Calculations on vacant O site near the boundary between non-crystalline SiO2 and non-crystalline InGaZnO4 (0.8 Å into the amorphous InGaZnO4 from interface 1, total charge +2, reaction: among the atoms of H in the O vacancy + H on a nearby anion, a step that breaks In-O, Zn-O, Zn-O, O-H and Si-H and forms Ga-O, In-O, Zn-O, O-H and Si-H) with HSE (remark: one path at one site in one model; a more direct path may be much lower; an end point may not be fully relaxed; may include a change elsewhere in the stack; more than one step, with one saddle converged; the path dips below its start; the reactants have a lower arrangement; not checked against measurements) yield a forward barrier of 0.33 eV.
Calculations on a regular O atom near the interface of amorphous HfO2 on amorphous InGaZnO4 (2.7 Å into the amorphous InGaZnO4 from interface 1, total charge +1, reaction: O-H → H on another O, sought towards the channel's middle) with HISS (remark: one path at one site in one model; may include a change elsewhere in the stack; not checked against measurements) yield a forward barrier of 0.71 eV, a reverse barrier of 0.38 eV and a reaction energy (final less initial state) of 0.33 eV.
With r²SCAN, we obtain for a threefold-coordinated N with a dangling bond (bonded to three Ga) near Si3N4/GaN interfaces on polar GaN faces (0.9 Å into the GaN from interface 2, the N face, (000-1), of GaN against Si3N4, total charge 0, reaction: N• + H2 → N-H + H) (remark: one path at one site in one model; the released atom ends up bonded, not free; the start is hardly a minimum; not checked against measurements) a forward barrier of 0.01 eV and a reaction energy (final less initial state) of -1.07 eV.
Calculations on an Si2N• center near the Si2N2O/Si(001) interface (0.9 Å into the amorphous Si2N2O from interface 1, total charge 0, reaction: N-H → bare N + H in a nearby bond) with HSE (remark: one path at one site in one model; the bonds that change differ from those named; not checked against measurements) yield a forward barrier of 2.61 eV.
Calculations on a near-interface Si DB (three O back bonds) in nitrided SiO2 on Si(001) (5.8 Å into the amorphous SiO2 from interface 1, total charge 0, reaction: Si• + H2 → Si-H + H) with r2SCAN+rVV10 (remark: one path at one site in one model; the same calculation in HSE06 missed its lab check) yield a forward barrier of 0.38 eV, a reverse barrier of 0.20 eV and a reaction energy (final less initial state) of 0.18 eV.
With HSE, we obtain for regular network O atom close to the interface of amorphous Al2O3 on amorphous In3GaZn2O8 (6.7 Å into the amorphous In3GaZn2O8 from interface 2, total charge +1, reaction: O-H → H on another O, sought towards the channel's middle) (remark: one path at one site in one model; not checked against measurements) a forward barrier of 0.18 eV, a reverse barrier of 0.23 eV and a reaction energy (final less initial state) of -0.05 eV.
With LC-ωPBE, we obtain for a Si dangling-bond defect (nearest neighbors: two O, one Si) near the Si0.75Ge0.25(110)/SiO2 interface with the Si0.75Ge0.25 epitaxially strained to Si (1.4 Å into the amorphous SiO2 from interface 1, total charge 0, reaction: Si• + H2 → Si-H + H) (remark: one path at one site in one model; the released atom ends up bonded, not free; the same calculation in HSE06 missed its lab check) a forward barrier of 0.80 eV, a reverse barrier of 0.70 eV and a reaction energy (final less initial state) of 0.09 eV.
With HSE, we obtain for a Si dangling bond with three C back bonds near the interface of SiO2 on 4H-SiC{0001} polar faces (0.8 Å into the 4H-SiC from interface 1, the Si face, (0001), of 4H-SiC against SiO2, total charge 0, reaction: Si-H + H2O → Si-OH + H2) (remark: one path at one site in one model; not checked against measurements) a forward barrier of 2.07 eV, a reverse barrier of 2.07 eV and a reaction energy (final less initial state) of 0.00 eV.
Calculations on a dangling bond on an As atom bonded to one Al, one Ga and one In, near the interface of Al2O3 with As-terminated In0.5Ga0.5As(001) (1.1 Å into the In0.5Ga0.5As from interface 1, the upper As-terminated (001) face of In0.5Ga0.5As against Al2O3, total charge 0, reaction: As-H → bare As + H in a nearby bond) with r²SCAN (remark: one path at one site in one model; the bonds that change differ from those named; not checked against measurements) yield a forward barrier of 1.24 eV, a reverse barrier of 0.43 eV and a reaction energy (final less initial state) of 0.81 eV.
With r2SCAN+rVV10, we obtain for an As dangling bond (backed by two Ga and one Al) near the interface of Al2O3 on As-terminated GaAs(001) (1.0 Å into the GaAs from interface 2, the lower As-terminated (001) face of GaAs against Al2O3, total charge 0, reaction: As• + H2 → As-H + H) (remark: one path at one site in one model; the released atom ends up bonded, not free; not checked against measurements) a forward barrier of 0.48 eV.
With r2SCAN+rVV10, we obtain for a Si dangling bond (backed by two N and one O) near the interface of Si4O5N2 on Si(001) (1.9 Å into the amorphous Si4O5N2 from interface 1, total charge 0, reaction: Si• + H2 → Si-H + H) (remark: one path at one site in one model; not checked against measurements) a forward barrier of 0.61 eV, a reverse barrier of 0.11 eV and a reaction energy (final less initial state) of 0.51 eV.
Calculations on an O vacancy near the interface of La-doped HfO2/SiO2 on Si(001) (0.2 Å into the amorphous HfO2 from interface 2, the first interface of SiO2 with HfO2, total charge +1, reaction: H in the O vacancy → the vacancy + H on a nearby anion) with r²SCAN (remark: one path at one site in one model; not checked against measurements) yield a forward barrier of 1.81 eV, a reverse barrier of 0.06 eV and a reaction energy (final less initial state) of 1.75 eV.